Simulation summary

Q: What does r2SCAN give for a free-standing 2D crystal of SnO (+6% in-plane biaxial strain)?
A: The valence band maximum below the vacuum level is 5.34 eV.

Q: What does r2SCAN give for a free-standing 2D crystal of ReNbS2Te2 (remark: doubtful)?
A: The valence band maximum below the vacuum level is 4.46 eV.

Task: estimate the PBE0@PBE result for a free-standing 2D crystal of WSSe (remark: doubtful).
Answer: valence band maximum below the vacuum level 6.39 eV

Q: What does PBEsol give for a free-standing 2D crystal of NiBr2 (+1% in-plane uniaxial strain perpendicular to the shortest lattice vector)?
A: The valence band maximum below the vacuum level is 5.76 eV.

Q: What does PBE+D3(BJ) give for a free-standing 2D crystal of ordered Sb2S1.5Te1.5 (remark: doubtful)?
A: The valence band maximum below the vacuum level is 5.89 eV.

Q: What does PBEsol give for a free-standing 2D crystal of SrBiTe2F?
A: The valence band maximum below the vacuum level is 5.28 eV.

Q: What does r2SCAN+D3(BJ) give for a free-standing 2D crystal of InTeI?
A: The valence band maximum below the vacuum level is 6.46 eV.

Q: What does HSE06 give for a sheet of BiScSTe2 (+3% biaxial strain in its plane) (remark: doubtful: the step to a band edge, which was taken from another method's bands, may not hold here)?
A: The valence band maximum below the vacuum level is 6.54 eV.

Q: What does PBE give for a free-standing 2D crystal of ordered W0.5Mo0.5O3 (remark: doubtful)?
A: The valence band maximum below the vacuum level is 8.23 eV.

Q: What does SCAN give for a free-standing 2D crystal of ordered W0.5Mo0.5S2 (uniaxially strained by +1.5% along a shortest lattice vector)?
A: The valence band maximum below the vacuum level is 6.06 eV.

Q: What does PBEsol give for a free-standing 2D crystal of TiSSe (at the lattice parameters of SnSSe) (remark: doubtful)?
A: The valence band maximum below the vacuum level is 5.82 eV.

Q: What does WC give for a sheet of BiPTa2O4S4 (remark: doubtful)?
A: The valence band maximum below the vacuum level is 6.29 eV.

Task: estimate the PBE0@PBE result for a sheet of ZrNCl (-0.75% uniaxial strain in its plane, at right angles to a shortest lattice vector).
Answer: valence band maximum below the vacuum level 7.73 eV

Q: What does HSE06@PBE give for a free-standing 2D crystal of H2CdO2 (+2% in-plane biaxial strain)?
A: The valence band maximum below the vacuum level is 5.78 eV.

Q: What does PBEsol give for a free-standing 2D crystal of ScTeCl (+3% in-plane biaxial strain) (remark: doubtful)?
A: The valence band maximum below the vacuum level is 4.91 eV.

Q: What does PBEsol+D3(BJ) give for a free-standing 2D crystal of InS (ΔL/L0 = +1.6% along the in-plane direction orthogonal to a shortest lattice vector, other dimensions clamped)?
A: The valence band maximum below the vacuum level is 6.20 eV.

Task: estimate the r2SCAN result for a free-standing 2D crystal of MoSSe (+1.5% in-plane biaxial strain).
Answer: valence band maximum below the vacuum level 5.75 eV

Q: What does HSE06 give for a free-standing 2D crystal of ordered W0.5Mo0.5SSe (remark: doubtful)?
A: The valence band maximum below the vacuum level is 5.76 eV.

Task: estimate the HSE06@PBE result for a free-standing 2D crystal of W2MoS5Se (remark: doubtful).
Answer: valence band maximum below the vacuum level 5.95 eV

Task: estimate the PBE result for a free-standing 2D crystal of VSeTe (uniaxially strained by +3% along a shortest lattice vector).
Answer: valence band maximum below the vacuum level 5.29 eV

Task: estimate the WC+SOC result for a sheet of SnSSe.
Answer: valence band maximum below the vacuum level 6.22 eV

Task: estimate the HSEsol result for a free-standing 2D crystal of InSbSeTe2 (-1% in-plane biaxial strain) (remark: doubtful).
Answer: valence band maximum below the vacuum level 5.83 eV

Task: estimate the PBE result for a sheet of BiSbSTe2 (+4.5% biaxial strain in its plane) (remark: doubtful).
Answer: valence band maximum below the vacuum level 5.41 eV

Task: estimate the PBEsol+D3 result for a sheet of BN.
Answer: valence band maximum below the vacuum level 5.90 eV

Q: What does r2SCAN+D3(BJ) give for a free-standing 2D crystal of GaS?
A: The valence band maximum below the vacuum level is 6.52 eV.

Q: What does PBEsol give for a free-standing 2D crystal of ordered SnPbPI0.5Br0.5 (remark: doubtful)?
A: The valence band maximum below the vacuum level is 5.09 eV.

Task: estimate the HSE06@PBE result for a free-standing 2D crystal of Sb2SeTe2 (uniaxially strained by -0.5% along a shortest lattice vector) (remark: doubtful).
Answer: valence band maximum below the vacuum level 5.47 eV

Q: What does PBEsol give for a free-standing 2D crystal of ZrTe2I2?
A: The valence band maximum below the vacuum level is 5.33 eV.

Task: estimate the LDA result for a free-standing 2D crystal of ZrS2.
Answer: valence band maximum below the vacuum level 6.49 eV

Q: What does rSCAN give for a free-standing 2D crystal of InSbS3 (at the lattice parameters of BiSbS3) (remark: doubtful)?
A: The valence band maximum below the vacuum level is 6.61 eV.

Q: What does PBE+SOC give for a sheet of GeTe (-0.5% biaxial strain in its plane)?
A: The valence band maximum below the vacuum level is 3.86 eV.

Q: What does LDA give for a free-standing 2D crystal of BiSbSe3 (remark: doubtful)?
A: The valence band maximum below the vacuum level is 5.83 eV.